Simulation summary

bare Cu(111), reaction [C4H9S]* + AlH3(NMe3) → [C4H9S]AlH3* + NMe3 (AlH3(NMe3) = trihydrido(trimethylamine)aluminium) at a full inhibitor layer of butanethiol (bound by BuSH → C4H9S* + ½ H2; 6.1 per nm²), 1.48 nm² cell / r2SCAN+rVV10 / length of the reacting Al–S bond in the transition-state structure 2.64 Å / length of the reacting Al–N bond in the transition-state structure 2.73 Å
bare W(110), reaction Zr(NMe2)4 → C8H23N4Zr* + H* (by C-H scission; Zr(NMe2)4 = tetrakis(dimethylamido)zirconium) at a full inhibitor layer of aniline (bound by aniline → C6H6N* + ½ H2; 2.7 per nm²), less one molecule per cell,, 1.48 nm² cell / r2SCAN+rVV10 / Bader charge of the reacting C atom at the transition state 0.29 e / Bader charge of the reacting H atom at the transition state -0.24 e
bare Co(0001), reaction CoCp(CO)2 → Co(CO)2* + C5H5* (CoCp(CO)2 = dicarbonyl(cyclopentadienyl)cobalt), 0.84 nm² cell / rev-vdW-DF2//r2SCAN+rVV10 (remark: r2SCAN+rVV10 missed its lab check on barriers; a higher saddle may lie on the way; a lower path may exist; a structure isn't fully relaxed; an unconfirmed saddle; other bonds change too) / ΔE‡ (from the adsorbed state) 0.30 eV / TS energy relative to separated reactants -2.24 eV / largest local barrier along the path, from an on-path minimum 0.04 eV
hydroxylated hexagonal La2O3(0001), with 10.0 OH per nm², reaction O-H* + Ru(EtCp)2 → O-Ru(EtCp)* + EtCpH (Ru(EtCp)2 = bis(ethylcyclopentadienyl)ruthenium), 1.20 nm² cell / r2SCAN+rVV10 (remark: not checked against measurements; the slab has a lower form; the surface has many forms, and lower ones may exist) / E(adsorbed products) − E(separated reactants) 0.87 eV / energy of the separated products relative to the separated reactants 1.72 eV / energy required to desorb the gaseous product 0.84 eV
amorphous Ta2O5 with 4.7 OH per nm², reaction C2H5O* + H2O → EtOH + OH* at a full inhibitor layer of ethanol (bound by EtOH + OH* → C2H5O* + H2O; 4.7 per nm²), 1.27 nm² cell / r2SCAN+rVV10 (remark: this method missed its lab check on layers' densities and losses; one patch of a glass that a learned potential made; the slab has a lower form) / ΔE‡ (from the adsorbed state) 0.67 eV / TS energy relative to separated reactants -0.03 eV / E(adsorbed products) − E(separated reactants) -0.35 eV / energy of the separated products relative to the separated reactants 0.33 eV / energy required to desorb the gaseous product 0.68 eV
bare Mo(110) slab, reaction C3H7Si* → C3H7* + Si* at a full inhibitor layer of trichloro(propyl)silane (bound by Si(nPr)Cl3 → SiC3H7* + 3 Cl*; 2.0 per nm²), 1.54 nm² cell / transition-state theory on r2SCAN+rVV10 (remark: this method missed its lab check on layers' densities and losses; other bonds change too; the products may lie far above their lowest places; with estimated vibrations) / log10 of the rate constant of the reverse reaction in s⁻¹ at 250 °C 7.9
a-HfO₂ (6.7 OH/nm²), tetrakis(dimethylamido)hafnium adsorbed on a full inhibitor layer of butyltrihydroxysilane (bound by Si(nBu)(OH)3 + OH* → SiC4H11O3* + H2O; 4.2 per nm²), less one molecule per cell,, 1.19 nm² cell / transition-state theory on HSE06-D3(BJ)//r2SCAN+rVV10 (remark: not checked against measurements; one patch of a glass that a learned potential made; the reference layer relaxed to a lower form; with estimated vibrations) / Arrhenius activation energy for molecular desorption (250 °C) 0.86 eV / lg(k_des/s⁻¹), molecular desorption, T = 150 °C 8.8 / lg(k_des/s⁻¹), molecular desorption, T = 250 °C 10.8 / lg(k_des/s⁻¹), molecular desorption, T = 350 °C 12.1
clean TiN(100), reaction AlH3(NMe3) → AlH3* + NMe3* (AlH3(NMe3) = trihydrido(trimethylamine)aluminium) at a full inhibitor layer of aniline (bound by aniline → C6H6N* + ½ H2; 4.5 per nm²), 1.78 nm² cell, gas at 10 Pa / transition-state theory on optB88-vdW//r2SCAN+rVV10 (remark: not checked against measurements; a higher saddle may lie on the way; from a constrained structure, not a true saddle; its electronic state is in doubt; the inhibitors move aside, over an unknown barrier; with estimated vibrations) / log10 of the forward rate constant from the adsorbed state (s⁻¹) at 250 °C -12.9
bare Pt(111) slab, HfCl4 adsorbed on a full inhibitor layer of pyridine (bound by pyridine → C5H4N* + ½ H2; 4.2 per nm²), 1.67 nm² cell / transition-state theory on r2SCAN+rVV10 (remark: not checked against measurements; with estimated vibrations) / Arrhenius activation energy for molecular desorption (250 °C) 0.54 eV / log10 A (s⁻¹), molecular desorption, 250 °C 17.2 / lg(k_des/s⁻¹), molecular desorption, T = 150 °C 10.8 / lg(k_des/s⁻¹), molecular desorption, T = 250 °C 12.0 / lg(k_des/s⁻¹), molecular desorption, T = 350 °C 12.8
a-SiO₂ (4.1 OH/nm²), reaction [C6H5O]* + MoO2Cl2 → Cl* + [C6H5O]MoO2Cl at a full inhibitor layer of phenol (bound by phenol + OH* → C6H5O* + H2O; 4.1 per nm²), 1.45 nm² cell, gas at 10 Pa / transition-state theory on HSE06-D3(BJ)//r2SCAN+rVV10 (remark: not checked against measurements; one patch of a glass that a learned potential made; the slab has a lower form; with estimated vibrations) / log10(net TOF / s⁻¹) at 250 °C, without competing reactions -17.2 / log10(net TOF / s⁻¹) at 400 °C, without competing reactions -13.4 / log10(net TOF / s⁻¹) at 550 °C, without competing reactions -11.0
model native oxide of W: a-WO₃, 4.1 OH nm⁻², reaction O-H* + HfCl4 → O-HfCl3* + HCl at a full inhibitor layer of trimethoxy(propyl)silane (bound by Si(nPr)(OMe)3 + H* → SiC5H13O2* + CH4O; 2.0 per nm²), 1.46 nm² cell / r2SCAN+rVV10 (remark: an unconfirmed saddle; one patch of a glass that a learned potential made) / Bader charge of the reacting H atom at the transition state 0.59 e / Bader charge of the reacting Hf atom at the transition state 2.52 e / Bader charge of the reacting Cl atom at the transition state -0.67 e
amorphous Si2N2O with 1.7 NH2, 3.4 OH and 3.4 NH per nm², reaction O-H* + Hf(NMe2)4 → O-Hf(NMe2)3* + HNMe2 (Hf(NMe2)4 = tetrakis(dimethylamido)hafnium) at a full inhibitor layer of (dimethylamino)trimethylsilane (bound by SiMe3(NMe2) + H* → SiC3H9* + C2H7N; 2.5 per nm²), 1.18 nm² cell, gas at 10 Pa / transition-state theory on ωB97M-V//r2SCAN+rVV10 (remark: not checked against measurements; from a constrained structure, not a true saddle; its edge-sharing tetrahedra may be unusually reactive; one patch of a glass that a learned potential made; the final products' energy is unknown; the slab has a lower form; with estimated vibrations) / log10(net TOF / s⁻¹) at 150 °C, without competing reactions -44.9 / log10(net TOF / s⁻¹) at 250 °C, without competing reactions -38.1 / log10(net TOF / s⁻¹) at 350 °C, without competing reactions -33.5
OH- and H-passivated Si(100)-(2×1) with one of each on every dimer and the OH groups lined up on a single side of the row, reaction Si-H* + MoCl5 → Si-Cl* + MoHCl4 at a full inhibitor layer of (dimethylamino)trimethylsilane (bound by SiMe3(NMe2) + H* → SiC3H9* + C2H7N; 3.4 per nm²), less one molecule per cell,, 1.18 nm² cell, gas at 10 Pa / transition-state theory on r2SCAN+rVV10 (remark: not checked against measurements; an unconfirmed saddle; with estimated vibrations) / log10 of the rate constant of the reverse reaction in s⁻¹ at 400 °C 4.3 / log10 of the reaction probability at 400 °C -7.3
H-terminated Si₀.₅Ge₀.₅(100)-(2×1) (one H per dimer atom), reaction Ge-H* + MoO2Cl2 → Ge-MoO2Cl* + HCl, 1.22 nm² cell, gas at 10 Pa / transition-state theory on r2SCAN+rVV10 (remark: this method missed its lab check on sticking probabilities; one random arrangement of the alloy; with estimated vibrations) / log10(net TOF / s⁻¹) at 150 °C, without competing reactions -8.1 / log10(net TOF / s⁻¹) at 250 °C, without competing reactions -6.5 / log10(net TOF / s⁻¹) at 350 °C, without competing reactions -5.4 / log10(net TOF / s⁻¹) at 450 °C, without competing reactions -4.6
bare Ru(0001) slab, reaction Ru(tmm)(CO)3 → C7H5O3Ru* + H* (by C-H scission; Ru(tmm)(CO)3 = tricarbonyl(trimethylenemethane)ruthenium) at a full inhibitor layer of butylamine (bound by BuNH2 → C4H10N* + ½ H2; 2.5 per nm²), 1.57 nm² cell / r2SCAN+rVV10 (remark: not checked against measurements; the inhibitors move aside, over an unknown barrier) / E(adsorbed products) − E(separated reactants) -0.72 eV
bare Ir(111), reaction HfCp(NMe2)3 → C11H22HfN3* + H* (by C-H scission; HfCp(NMe2)3 = (cyclopentadienyl)tris(dimethylamido)hafnium), 1.02 nm² cell / optB88-vdW//r2SCAN+rVV10 (remark: not checked against measurements) / E(adsorbed products) − E(separated reactants) -2.89 eV